Simulation summary

crystal; theory; remark; result
amorphous (La0.72Al0.28)2O3; r2SCAN with HSE06's shift; a learned potential made the glass; "computed Tauc gap 5.315 eV; refractive index at 633 nm 1.982"
amorphous Zr63Al37 oxide; r2SCAN+rVV10; "a learned potential made the glass; this method failed its lab check; its conductivities tend to be low"; Allen-Feldman thermal conductivity (600 K) 1.29 W/(m K)
amorphous Al62Y21Hf17 oxide; r2SCAN+rVV10; a learned potential made the glass; "electronic dielectric constant 3.39; static dielectric constant 12.8"
amorphous Si-Y-Ta-O (cation ratio Si:Y:Ta = 77:14:9); r²SCAN; a learned potential made the glass; formation energy -3.015 eV/atom